Task: estimate the DD-PBE0 on HSE06 geometries result for a nitrogen self-interstitial (N(i)) in boron nitride [F-43m] (charge 0, spin 1/2, about D2 symmetry, nucleus: B with 4 N at 1.44 to 1.60 Å, 1.44 Å from the atom with the most spin, mean of 4 alike).
Answer: a_iso(¹¹B) 12.5 MHz, ¹¹B anisotropic hyperfine constant b (A∥ = a + 2b) 4.88 MHz, C_Q(¹¹B) 0.70 MHz and atomic spin population (Voronoi partitioning) 0.016 electrons

Task: estimate the rev-vdW-DF2//r2SCAN+rVV10 result for H2O adsorbed on graphite(0001) (molecularly adsorbed at 0.77 per nm²).
Answer: binding energy to the surface (negative if bound) -0.12 eV